Simulation summary

compound & space group & case & expt. & theory & remark & result \\
\hline
ordered LiCl0.5I0.5(11-20) slab & R-3m & 10.0 Å thin film & - & PBE & - & ionization potential 5.77 eV \\
In3Al6CN8 & P1 & well-separated dopants & - & PBEsol & doubtful & net spin moment of the cell 0.253 μB; largest spin moment on one atom 0.110 μB \\
BePdF6(11-20) slab & R-3 & 12.0 Å thin film & - & PBE & - & electron affinity 9.05 eV \\
ordered HgS0.5Se0.5(11-20) slab & P3m1 & 8.7 Å thin film & - & HSE03 & - & electron affinity 4.63 eV \\
TaWMo2 & Cmm2 & - & - & PBE & without LO-TO splitting & highest zone-center phonon frequency 242 cm⁻¹ \\
YNi2 & Fd-3m & - & - & vdW-DF-C09 & - & density of states within about 0.4 eV of the Fermi level 0.641 states/eV per atom \\
chalcopyrite CuInS2 & I-42d & (110) surface, 5.9 Å film & - & PET-MAD-S 1.6+D3(BJ) (machine-learned potential) & - & surface energy 0.68 J/m² \\
WCoAl & P3112 & - & - & r2SCAN & - & density of states within about 0.2 eV of the Fermi level 0.644 states/eV per atom \\
wurtzite AlSb(11-20) slab & - & 8.7 Å thin film & AlSb (phase not stated): ionisation energy = 5.22 eV (photothreshold) & WC & - & ionization potential 4.96 eV \\
MgC2 & I4/mmm & (001) surface, 5.6 Å film & - & PBE & - & mean distance to the nearest neighbour 1.577 Å; distance between the film's outermost nuclei 4.084 Å; shortest distance between two atoms 1.266 Å \\
HfTiGe2Si2 & C2 & - & - & PBE & - & density of states within about 0.2 eV of the Fermi level 0.335 states/eV per atom \\
YAlO3(11-20) slab & R-3c & 10.6 Å thin film & - & LDA & - & electron affinity 2.97 eV \\
MnP & Pnma & - & - & r2SCAN & - & density of states within about 0.2 eV of the Fermi level 0.981 states/eV per atom \\
BiSbTe2 & P3m1 & V_Bi^0 (site 2 of 3), 36 atoms per supercell, pure elements as reference & - & PBE+D3 & doubtful: it includes the strain energy of another functional's geometry & formation energy 1.63 eV \\
Be2TeSe & P-4m2 & - & - & PBE+D3(BJ) & - & mean electronic relative permittivity 6.878; long-wavelength refractive index (mean over directions) 2.623 \\
Si2CGe & P3m1 & As_Ge, site fraction 1/9 & - & r2SCAN & - & density of states within about 0.4 eV of the Fermi level 0.178 states/eV per atom \\